Computed values

Sr$_2$As$_2$O$_2$Te$_3$ [C2/m] / optB86b-vdW / computed E$_g$ (direct): 1.014 eV
Ba2AlBiO6 [Fm-3m] / hybrid DFT (HSE06) / computed E$_g$ (direct): 1.383 eV
MgCdZn4Se6 [Pmm2] / hybrid DFT (HSE06) / computed E$_g$ (direct): 2.290 eV
ScIn2N3 [P-3m1], -1.5% biaxial strain in the (0001) plane, other dimensions held / hybrid DFT (HSE06) / computed E$_g$ (direct): 2.388 eV
AlB$_2$N$_2$P [I-4m2], +3% [110] uniaxial strain, lateral dimensions fixed / DFT-PBEsol / computed E$_g$ (direct): 1.075 eV
Rb$_4$SSe [R-3m] / hybrid DFT (HSE06) / computed E$_g$ (direct): 3.026 eV
Ba3OS2 [P-3m1] / DFT-PBEsol / computed E$_g$ (direct): 2.018 eV
Sn$_2$MgO$_5$ [Cmcm] / DFT (r2SCAN) / computed E$_g$ (direct): 2.771 eV
Al$_3$Ga$_2$As$_3$Sb$_2$ [Imm2], biaxial ε$_∥$ = -1.5%, (001) plane / hybrid DFT (HSE06) / computed E$_g$ (direct): 1.437 eV / E$_{strained}$ − E$_{unstrained}$: 3.913 meV atom⁻¹ / average in-plane normal stress (+ tensile, − compressive): -1.678 GPa
LiAuP2 [C2/m] / hybrid DFT (HSE06) / computed E$_g$ (direct): 2.063 eV
TiAs$_2$O$_6$Br$_2$ [P-3] / GW (G0W0@PBEsol) (remark: doubtful: the cells may differ in a second way, such as a distortion that only some of them made, so their differences needn't come from the stated change) / computed E$_g$ (direct): 3.912 eV
Br4 Cl2 K2 Ti1 [#139] / HSE12s / computed E$_g$ (direct): 2.790 eV